Ba$_3$Ga$_2$Sn$_2$ (space group Immm) by r2SCAN → mean Ba Bader volume 32.1 Å³, mean Ga Bader volume 28.3 Å³, mean Sn Bader volume 46.3 Å³
Pu$_2$Rh$_2$In (space group P4/mbm) by r2SCAN → mean Pu Bader volume 20.4 Å³, mean Rh Bader volume 21.2 Å³, mean In Bader volume 23.2 Å³
CdTiO3 (space group Pnma) by r2SCAN → mean Cd Bader volume 13.3 Å³, mean Ti Bader volume 6.8 Å³, mean O Bader volume 11.6 Å³
Au$_3$Sb (space group Cmcm) by r2SCAN → mean Au Bader volume 19.6 Å³, mean Sb Bader volume 20.4 Å³
Mg3ZrAu2 (space group Pmc21) by r2SCAN → mean Mg Bader volume 6.6 Å³, mean Zr Bader volume 17.6 Å³, mean Au Bader volume 39.0 Å³
Sr$_4$N$_2$Te (space group Cmcm) by r2SCAN+rVV10 → mean Sr Bader volume 20.5 Å³, mean N Bader volume 24.4 Å³, mean Te Bader volume 47.2 Å³
Ba$_8$N$_2$S (space group C2/m) by r2SCAN+rVV10 → mean Ba Bader volume 59.9 Å³, mean N Bader volume 25.6 Å³, mean S Bader volume 37.1 Å³
Li$_2$Ni(PO$_4$)F (space group Pnma) by r2SCAN+U → mean Li Bader volume 3.2 Å³, mean Ni Bader volume 8.8 Å³, mean P Bader volume 2.7 Å³, mean O Bader volume 14.4 Å³, mean F Bader volume 13.1 Å³
TiMnRu$_2$ (space group P4/mmm) by r2SCAN → mean Ti Bader volume 8.9 Å³, mean Mn Bader volume 10.6 Å³, mean Ru Bader volume 18.1 Å³
Zr$_9$Mo$_4$Si (space group P6$_3$/mmc) by r2SCAN → mean Zr Bader volume 18.8 Å³, mean Mo Bader volume 23.3 Å³, mean Si Bader volume 26.1 Å³
La$_4$GeAs$_2$S (space group P2/m) by r2SCAN+rVV10 → mean La Bader volume 23.2 Å³, mean Ge Bader volume 35.9 Å³, mean As Bader volume 35.1 Å³, mean S Bader volume 31.0 Å³
Ti$_4$PtBi$_2$ (space group I4/mcm) by r2SCAN → mean Ti Bader volume 12.6 Å³, mean Pt Bader volume 24.1 Å³, mean Bi Bader volume 34.9 Å³